With r2SCAN+rVV10, we obtain for Hf$_4$TiSSe$_9$ (space group No. 8) a hole mass (harmonic mean over directions) of 0.254 m_e.

With r2SCAN+SOC, we obtain for a neutral gold-on-calcium antisite defect (next to 2 Au and 14 Zn) in Ca$_3$Au$_2$Zn$_9$ (space group No. 12) (28-atom supercell, referenced to the pure elements) a defect formation energy of 1.60 eV.

With HSE06, we obtain for LiInSi$_2$O$_6$ clinopyroxene(001) surface (thickness t = 7.6 Å) an electron affinity of 3.73 eV.

With PBEsol, we obtain for Y$_6$Cu$_6$Te$_2$Se (space group No. 189) a density of states within about 0.4 eV of the Fermi level of 0.652 states/eV per atom and an energy of mixing from Y2Cu2Te and Y2Cu2Se in the P-6m2 structure of 5.880 meV/atom.

Calculations on MgZn2N2 (space group P-3m1) with r2SCAN+D3(BJ) yield a volume of 10.7 Å³ per atom.

Calculations on Sr2AgB2S6 (space group C2/m) with WC yield a volume of 20.8 Å³ per atom.

With r2SCAN+rVV10, we obtain for copper-site iron in NiCu$_2$Sn$_4$ (space group No. 166) (substitution level 1/8) (remark: doubtful: it includes the strain energy of another functional's geometry) a substitution energy of 0.30 eV.

Calculations on W$_2$Co$_4$NiPt (space group No. 65) with PBEsol yield a density of states within about 0.4 eV of the Fermi level of 0.898 states/eV per atom and an energy of mixing from WCo2Pt and WCo2Ni in the P4/mmm structure of -3.410 meV/atom.